First-principles data

[HSE06] Sn2SrBa2O7 (I4/mmm, #139): calculated VBM–CBM gap = 3.8 eV
[r2SCAN+rVV10] 1T-palladium ditelluride: ωp (maximum over directions) = 5.71 eV, mean plasma frequency ωp,∥ parallel to the layers = 5.71 eV
[r2SCAN+rVV10] Cd2SrAs2 (P-3m1, #164): min ω_opt(Γ) = 63 cm⁻¹, maximum phonon frequency ω_max at Γ (with NAC) = 204 cm⁻¹
[r2SCAN+rVV10] potassium tin tribromide (Pna21, #33): crystal density = 3.87 g/cm^3, decomposition energy (negative if stable) = 18 meV per atom, E_coh = 3.06 eV/atom